Computed values

Q: What does HSE06 ΔSCF on r²SCAN geometries give for an In atom (with a share of the trapped electrons; neighbours O at 2.07, 2.12 and 2.23 Å; nearest metal Ga at 2.67 Å; 1.41 Å from the defect) at an O vacancy (charge 0; the missing O was bonded to 1 In, 1 Ga and 1 Zn; nearest metals In at 1.4 Å, Ga at 1.4 Å, Zn at 2.6 Å, Zn at 3.4 Å and Zn at 3.5 Å) in low-density amorphous InGaZnO4 (5.24 g/cm³) (remark: not checked against measurements; a learned potential made the glass)?
A: The In 3d core-level shift (CLS) from the mean In binding energy in the pristine film is 0.05 eV.